We ran DFT-HSE06 on the LaPd5Ag2 (100) surface (I4/mmm, #139) (10.4 Å thick film) and found that its workfunction is 4.06 eV.
When the La2ZnVO6 (11-20) surface (R-3, #148) (11.1 Å thick film) is calculated with DFT-PBEsol, the workfunction is 3.77 eV.
When the W3Ag2 (110) surface (C2/m, #12) (8.4 Å thick film) is calculated with rMS-RPBEl, the workfunction is 4.80 eV.
We ran WC on a (110) thin film of CrAl (ca. 11 Å thick, outermost aluminum exchanged for indium) (remark: doubtful) and found that its workfunction is 4.39 eV.
We ran DFT-PBEsol on the FePd4 (110) surface (I4/m, #87) (4.3 Å thick film) and found that its workfunction is 4.90 eV.
When the Nb2RhCo (110) surface (P4/mmm, #123) (4.0 Å thick film) is calculated with DFT-r2SCAN, the workfunction is 4.15 eV.
When the HfTa4Nb5 (101) surface (P4/mmm, #123) (9.7 Å thick film) is calculated with rev-vdW-DF2, the workfunction is 3.93 eV.
We ran DFT (LDA) on the FeB-type titanium monoboride (110) surface (8.1 Å thick film) and found that its workfunction is 4.14 eV.
When a (10-10) film of YNb2B6 (about 14 Å thick ({11-20} on the underlying hexagonal axes), with Cr for the outermost Nb) is calculated with HISS (remark: doubtful), the workfunction is 5.41 eV.
When the Mg5MnPt6 (001) surface (Immm, #71) (12.4 Å thick film) is calculated with DFT-r2SCAN, the workfunction is 4.09 eV.
When the Bi3AsTe3 (010) surface (P2_1/m, #11) (10.8 Å thick film) is calculated with DFT-PBEsol, the workfunction is 4.54 eV.
When the Hf2Ir (001) surface (I4/mmm, #139) (5.2 Å thick film) is calculated with DFT (LDA), the workfunction is 3.89 eV.
We ran DFT-PBEsol on the Ni5Cu (110) surface (P4/mmm, #123) (5.2 Å thick film) and found that its workfunction is 5.03 eV.
When the VPd2Ag (110) surface (P4/mmm, #123) (3.9 Å thick film) is calculated with PBEsol+SOC, the workfunction is 4.65 eV.
We ran DFT-r2SCAN on the Ti5MnRh4 (110) surface (P4/mmm, #123) (8.4 Å thick film) and found that its workfunction is 4.43 eV.
When the PdAl3 (100) surface (Pnma, #62) (13.4 Å thick film) is calculated with BEEF-vdW, the workfunction is 4.27 eV.
Experiment gives CoS (P63/mmc) a work function of 4.21 eV (powder, UPS). We ran MS-PBEl on the hexagonal cobaltous sulfide (10-10) surface (14.3 Å thick film) and found that its workfunction is 5.08 eV.
When a (100) thin film of Pd2Au3In2 (slab thickness of about 9 Å, surface indexed in the ordered cell) is calculated with DFT-r2SCAN, the workfunction is 4.59 eV.
We ran DFT-PBEsol on the (11-20) surface of CuZnOS (P3m1) (10.0 Å film) and found that its workfunction is 5.61 eV.
When the Ag5Sn (010) surface (C2/m, #12) (8.8 Å thick film) is calculated with HISS (remark: doubtful), the workfunction is 3.77 eV.
We ran DFT-PBEsol on the TiW2CrN2 (110) surface (P4mm, #99) (4.2 Å thick film) and found that its workfunction is 4.10 eV.
When the Hf3Zr6N (110) surface (Cmc2_1, #36) (8.3 Å thick film) is calculated with DFT-r2SCAN, the workfunction is 3.58 eV.
When the Ni3Ge (100) surface (I4/mmm, #139) (7.2 Å thick film) is calculated with rev-vdW-DF2, the workfunction is 5.02 eV.
We ran DFT-r2SCAN on the MgZrPdAg (110) surface (F-43m, #216) (18.6 Å thick film) and found that its workfunction is 3.84 eV.